hybrid DFT (HSE06) predicts that the (010) surface of Y2Se3 (space group C2/c) (12.0 Å film) has a calculated band gap of 2.79 eV.
hybrid DFT (HSE06) predicts that the (11-20) surface plane of trigonal Pd2In3 (space group P-3m1) (9.1 Å film) has a calculated band gap of 0.00 eV.
hybrid DFT (HSE06) predicts that the (010) surface plane of monoclinic Y3Sc2AlN6 (space group C2/m) (9.8 Å film) has a calculated band gap of 1.88 eV.
HISS gives monoclinic RhPt2Sn4 (space group C2/m) a calculated band gap of 0.00 eV.